ordered Ge₀.₅Si₀.₅O₂ in P4̄2₁m, no. 113, (001) facet, 16.7 Å film; DFT (PBEsol); electron affinity: 5.44 eV
Fe₄Co in C2/m, no. 12; DFT (r2SCAN) (remark: doubtful: it includes the strain energy of another functional's geometry); formation energy: 0.69 eV per atom
Co₂IrAl₃ in P3̄m1, no. 164; DFT (LDA) (remark: doubtful: it includes the strain energy of another functional's geometry); formation energy: -0.74 eV per atom
vacancy-ordered double perovskite Cs₂TeCl₆ in Fm3̄m, no. 225, (111) facet, 18.1 Å film; MACE-MPA-0 (machine-learned potential); surface energy: 0.07 J/m²
Mo₆SnS₈ Chevrel phase, neutral antisite tin on the molybdenum sublattice, 30-atom cell; DFT (PBE) (remark: doubtful: the average over energy may be far from the value at the Fermi level itself, and can even change the other way); density of states within about 0.4 eV of the Fermi level: 0.350 states/eV per atom
beta-Lu₂Si₂O₇, (110) facet, 15.8 Å film; HSE06@PBE; electron affinity: 2.09 eV
alpha-Fe, (001) facet, 21.3 Å film; DFT (PBE); mean distance to the nearest neighbour: 2.455 Å; distance between the film's outermost nuclei: 19.99 Å; shortest distance between two atoms: 2.443 Å
ZnCdSn₂O₆ in Cm, no. 8; SCAN (remark: doubtful); hole mass (harmonic mean over directions): 1.973 m_e
GeBiSbS₄ in R3m, no. 160, neutral antisite antimony on the germanium sublattice, 28-atom cell, from the pure elements; r2SCAN+rVV10 (remark: doubtful: it includes the strain energy of another functional's geometry); formation energy: 0.18 eV
gamma-AlH₃, (100) facet, 8.1 Å film; DFT (LDA); electron affinity: 3.20 eV
In₂SbBi in P2₁/m, no. 11, (010) facet, 7.2 Å film; DFT (PBEsol) (remark: doubtful: the cells may differ in a second way, such as a distortion that only some of them made, so their differences needn't come from the stated change); work function: 4.06 eV
ordered InP₀.₅Sb₀.₅ in P3m1, no. 156; HSE06+D3(BJ); calculated band gap: 0.00 eV